DFT results

monoclinic HfO2, Nb–La defect pair (NbHf–LaHf), most stable geometry for each charge state | DFT-r2SCAN (remark: not checked against measurements) | V_rel (q = 0): 10.6 Å^3 | dE_f/dε for biaxial strain in the (001) plane, tension positive, q = 0: -193 meV/% | slope of defect formation energy vs. axial tensile strain, uniaxial stress in the [100] direction, q = 0: -60 meV/%
wurtzite GaN [P63mc], B on Ga's site next to Mg on Ga's site, in its lowest form at each charge | DD-r²SCAN (remark: not checked against measurements) | defect relaxation volume in charge state -1 at EF = E_VBM: -9.9 Å^3 | relaxation volume ΔV_rel of the -1 charge state, Fermi energy at the conduction band edge: -15.9 Å^3 | change in formation energy per unit tensile biaxial strain in the (001) plane for charge state -1 with the Fermi level at the valence band maximum: 207 meV/% | rate of change of the formation energy with uniaxial-stress tensile strain along [100], q = -1, Fermi energy at the valence band edge, lowest value over orientations: 54 meV/% | max. dE_f/dε over orientations (uniaxial stress ∥ [100], tensile ε > 0, q = -1, EF = E_VBM): 81 meV/%
zircon-type HfSiO4, Y–B defect pair (YHf–BSi), most stable geometry for each charge state | DFT-HSE06 (remark: the pair may not be bound; not checked against measurements) | defect relaxation volume in charge state -2 at EF = E_VBM: 3.2 Å^3 | relaxation volume ΔV_rel of the -2 charge state, Fermi energy at the conduction band edge: -4.7 Å^3 | change in formation energy per unit tensile biaxial strain in the (001) plane for charge state -2 with the Fermi level at the valence band maximum: -96 meV/% | rate of change of the formation energy with uniaxial-stress tensile strain along [100], q = -2, Fermi energy at the valence band edge, lowest value over orientations: -46 meV/% | max. dE_f/dε over orientations (uniaxial stress ∥ [100], tensile ε > 0, q = -2, EF = E_VBM): -44 meV/%
wurtzite AlN, C–C defect pair (CN–CN), most stable geometry for each charge state | DFT-HSE06 (remark: the spin is unsure; not checked against measurements) | defect relaxation volume in charge state +2 at EF = E_VBM: 11.6 Å^3 | relaxation volume ΔV_rel of the +2 charge state, Fermi energy at the conduction band edge: 25.6 Å^3 | change in formation energy per unit tensile biaxial strain in the (001) plane for charge state +2 with the Fermi level at the valence band maximum: -62 meV/% | rate of change of the formation energy with uniaxial-stress tensile strain along [100], q = +2, Fermi energy at the valence band edge, lowest value over orientations: -38 meV/% | max. dE_f/dε over orientations (uniaxial stress ∥ [100], tensile ε > 0, q = +2, EF = E_VBM): 9 meV/%
Ni2Si [Pnma, No. 62], interstitial S diffusion, highest TS for 3D diffusion, S coordination: 5 Ni + 2 Si, off-lattice host Ni | DFT-r2SCAN (remark: rough, from a coarse k-mesh) | V_rel: 22.8 Å^3
HfZrO4 [Pc, No. 7], C–C defect pair (CO–CO), chemically ordered alloy, most stable configuration at every charge state | DFT-r2SCAN (remark: not checked against measurements) | defect relaxation volume in charge state +2 at EF = E_VBM: 7.5 Å^3 | relaxation volume ΔV_rel of the +2 charge state, Fermi energy at the conduction band edge: 11.7 Å^3 | change in formation energy per unit tensile biaxial strain in the (001) plane for charge state +2 with the Fermi level at the valence band maximum: -96 meV/% | strain derivative of the defect formation energy under uniaxial tension along [100], charge state +2, Fermi level at the VBM: 2 meV/%
diamond-cubic Ge [Fd-3m, No. 227], Sn–N defect pair (SnGe–NGe), most stable geometry for each charge state | DFT-r2SCAN | defect relaxation volume in charge state +1 at EF = E_VBM: -13.3 Å^3 | relaxation volume ΔV_rel of the +1 charge state, Fermi energy at the conduction band edge: -5.9 Å^3 | change in formation energy per unit tensile biaxial strain in the (001) plane for charge state +1 with the Fermi level at the valence band maximum: 78 meV/% | rate of change of the formation energy with uniaxial-stress tensile strain along [110], q = +1, Fermi energy at the valence band edge, lowest value over orientations: 36 meV/% | max. dE_f/dε over orientations (uniaxial stress ∥ [110], tensile ε > 0, q = +1, EF = E_VBM): 40 meV/%
α-Al2O3 [R-3c], Hf on Al's site next to interstitial O, in its lowest form at each charge | DFT-r2SCAN (remark: not checked against measurements) | defect relaxation volume in charge state -1 at EF = E_VBM: 18.4 Å^3 | relaxation volume ΔV_rel of the -1 charge state, Fermi energy at the conduction band edge: 10.4 Å^3 | change in formation energy per unit tensile biaxial strain in the (001) plane for charge state -1 with the Fermi level at the valence band maximum: -567 meV/% | rate of change of the formation energy with uniaxial-stress tensile strain along [100], q = -1, Fermi energy at the valence band edge, lowest value over orientations: -251 meV/% | max. dE_f/dε over orientations (uniaxial stress ∥ [100], tensile ε > 0, q = -1, EF = E_VBM): -166 meV/%
Ta [P42/mnm], H migration by the interstitial mechanism, at the highest saddle for diffusion along [001], H next to 3 Ta | DFT-r2SCAN (remark: rough, from a coarse k-mesh) | V_rel: 2.9 Å^3
AuAl [P2_1/m, No. 11], O at a vacancy of Au near Au on Al's site, replacing one 2e Al atom whose nearest neighbor is Au at 2.59 Å, cell with β = 92° | DFT-r2SCAN | relaxation volume in a 240-site supercell: -1.4 Å^3 | separation between the defect atom and its nearest Al neighbour: 1.80 angstrom | Bader charge on the O point-defect atom: -1.80 e
m-ZrO2, Ta–Ga defect pair (TaZr–GaZr), most stable geometry for each charge state | DFT-r2SCAN (remark: not checked against measurements) | V_rel (q = 0): -6.0 Å^3 | dE_f/dε for biaxial strain in the (001) plane, tension positive, q = 0: 215 meV/% | slope of defect formation energy vs. axial tensile strain, uniaxial stress in the [100] direction, q = 0: 39 meV/%
c-BN, Be–Be defect pair (BeB–BeB), most stable geometry for each charge state | DFT-HSE06 (remark: not checked against measurements) | defect relaxation volume in charge state -1 at EF = E_VBM: 5.5 Å^3 | relaxation volume ΔV_rel of the -1 charge state, Fermi energy at the conduction band edge: 4.9 Å^3 | lowest (most negative or least positive) strain derivative of the formation energy among defect orientations, (001) biaxial tension, charge state -1, Fermi level at the valence band maximum: -251 meV/% | upper bound over defect orientations of the formation energy change per unit tensile biaxial strain in the (001) plane, charge -1, Fermi level at VBM: -142 meV/% | rate of change of the formation energy with uniaxial-stress tensile strain along [110], q = -1, Fermi energy at the valence band edge, lowest value over orientations: -127 meV/% | max. dE_f/dε over orientations (uniaxial stress ∥ [110], tensile ε > 0, q = -1, EF = E_VBM): -16 meV/%
zinc-blende InP [F-43m], P on In's site next to Si on In's site, in its lowest form at each charge | DFT-r2SCAN | defect relaxation volume in charge state +2 at EF = E_VBM: -23.6 Å^3 | relaxation volume ΔV_rel of the +2 charge state, Fermi energy at the conduction band edge: 3.8 Å^3 | lowest (most negative or least positive) strain derivative of the formation energy among defect orientations, (001) biaxial tension, charge state +2, Fermi level at the valence band maximum: 61 meV/% | upper bound over defect orientations of the formation energy change per unit tensile biaxial strain in the (001) plane, charge +2, Fermi level at VBM: 107 meV/% | rate of change of the formation energy with uniaxial-stress tensile strain along [110], q = +2, Fermi energy at the valence band edge, lowest value over orientations: -13 meV/% | max. dE_f/dε over orientations (uniaxial stress ∥ [110], tensile ε > 0, q = +2, EF = E_VBM): 78 meV/%
bixbyite In2O3 [Ia-3, No. 206], Zr–Mg defect pair (ZrIn–MgIn), most stable geometry for each charge state | DFT-r2SCAN (remark: not checked against measurements) | V_rel (q = 0): -5.5 Å^3 | lower bound over defect orientations of the formation energy change per unit tensile biaxial strain in the (001) plane, defect charge 0: 52 meV/% | upper bound over defect orientations of the formation energy change per unit tensile biaxial strain in the (001) plane, defect charge 0: 63 meV/% | rate of change of the formation energy with uniaxial-stress tensile strain along [110], q = 0, lowest value over orientations: 13 meV/% | strain derivative of the defect formation energy for uniaxial stress along [110] (tensile strain positive), charge state 0, maximum over defect orientations: 25 meV/%
3C-GaP, Pd interstitial (Pd_i), in the lowest-lying minimum on its diffusion path | DFT-HSE06 (remark: not checked against measurements) | V_rel (q = 0): 9.7 Å^3
α-quartz SiO2 [P3_221, No. 154], S–Al defect pair (SO–AlSi), most stable geometry for each charge state | DFT-r2SCAN (remark: not checked against measurements) | defect relaxation volume in charge state -1 at EF = E_VBM: 29.9 Å^3 | relaxation volume ΔV_rel of the -1 charge state, Fermi energy at the conduction band edge: 14.9 Å^3 | change in formation energy per unit tensile biaxial strain in the (001) plane for charge state -1 with the Fermi level at the valence band maximum: -135 meV/% | rate of change of the formation energy with uniaxial-stress tensile strain along [100], q = -1, Fermi energy at the valence band edge, lowest value over orientations: -89 meV/% | max. dE_f/dε over orientations (uniaxial stress ∥ [100], tensile ε > 0, q = -1, EF = E_VBM): -24 meV/%
rutile SnO2, He interstitial (He_i), in the lowest-lying minimum on its diffusion path | DFT-HSE06 (remark: not checked against measurements) | V_rel (q = 0): 2.6 Å^3
4H-SiC, C–C defect pair (C_i–C_i), most stable geometry for each charge state | DFT-r2SCAN (remark: not checked against measurements) | defect relaxation volume in charge state +1 at EF = E_VBM: 20.6 Å^3 | relaxation volume ΔV_rel of the +1 charge state, Fermi energy at the conduction band edge: 21.0 Å^3 | change in formation energy per unit tensile biaxial strain in the (001) plane for charge state +1 with the Fermi level at the valence band maximum: -779 meV/% | rate of change of the formation energy with uniaxial-stress tensile strain along [100], q = +1, Fermi energy at the valence band edge, lowest value over orientations: -436 meV/% | max. dE_f/dε over orientations (uniaxial stress ∥ [100], tensile ε > 0, q = +1, EF = E_VBM): -64 meV/%
α-BeO, vacancy–B defect pair (VBe–BBe), most stable geometry for each charge state | DFT-r2SCAN (remark: not checked against measurements) | defect relaxation volume in charge state -1 at EF = E_VBM: 0.7 Å^3 | relaxation volume ΔV_rel of the -1 charge state, Fermi energy at the conduction band edge: -7.2 Å^3 | change in formation energy per unit tensile biaxial strain in the (001) plane for charge state -1 with the Fermi level at the valence band maximum: -70 meV/% | rate of change of the formation energy with uniaxial-stress tensile strain along [100], q = -1, Fermi energy at the valence band edge, lowest value over orientations: -29 meV/% | max. dE_f/dε over orientations (uniaxial stress ∥ [100], tensile ε > 0, q = -1, EF = E_VBM): -25 meV/%
beta-Ga2O3 [C2/m], Ca on Ga's site next to a vacancy of O, in its lowest form at each charge | DFT-HSE06 (remark: not checked against measurements) | defect relaxation volume in charge state +2 at EF = E_VBM: 5.5 Å^3 | relaxation volume ΔV_rel of the +2 charge state, Fermi energy at the conduction band edge: 20.3 Å^3
rock-salt MgO, Li–Li defect pair (LiMg–LiMg), most stable geometry for each charge state | DFT-HSE06 (remark: not checked against measurements) | defect relaxation volume in charge state -1 at EF = E_VBM: 0.8 Å^3 | relaxation volume ΔV_rel of the -1 charge state, Fermi energy at the conduction band edge: -9.5 Å^3
C [Fd-3m, No. 227], S–N defect pair (SC–NC), most stable geometry for each charge state | DD-r²SCAN | defect relaxation volume in charge state +1 at EF = E_VBM: 9.3 Å^3 | relaxation volume ΔV_rel of the +1 charge state, Fermi energy at the conduction band edge: 10.2 Å^3 | change in formation energy per unit tensile biaxial strain in the (001) plane for charge state +1 with the Fermi level at the valence band maximum: -486 meV/% | rate of change of the formation energy with uniaxial-stress tensile strain along [110], q = +1, Fermi energy at the valence band edge, lowest value over orientations: -351 meV/% | max. dE_f/dε over orientations (uniaxial stress ∥ [110], tensile ε > 0, q = +1, EF = E_VBM): -131 meV/%
ScAl [Pm-3m], added Sc atom, having taken the site of one Al, which it pushed off | DFT-r2SCAN (remark: may depend on the cell's size; it's magnetic in only some functionals) | relaxation volume in a 216-site supercell: 42.8 Å^3 | separation between the defect atom and its nearest Al neighbour: 2.87 angstrom | Sc defect site moment along the supercell's total magnetic moment: 0.54 μB
diamond cubic Si [Fd-3m], In on Si's site next to Pt on Si's site, in its lowest form at each charge | DD-r²SCAN (remark: the spin is unsure) | defect relaxation volume in charge state -1 at EF = E_VBM: 9.2 Å^3 | relaxation volume ΔV_rel of the -1 charge state, Fermi energy at the conduction band edge: 12.0 Å^3 | lowest (most negative or least positive) strain derivative of the formation energy among defect orientations, (001) biaxial tension, charge state -1, Fermi level at the valence band maximum: -149 meV/% | upper bound over defect orientations of the formation energy change per unit tensile biaxial strain in the (001) plane, charge -1, Fermi level at VBM: -34 meV/% | rate of change of the formation energy with uniaxial-stress tensile strain along [110], q = -1, Fermi energy at the valence band edge, lowest value over orientations: -169 meV/% | max. dE_f/dε over orientations (uniaxial stress ∥ [110], tensile ε > 0, q = -1, EF = E_VBM): 29 meV/%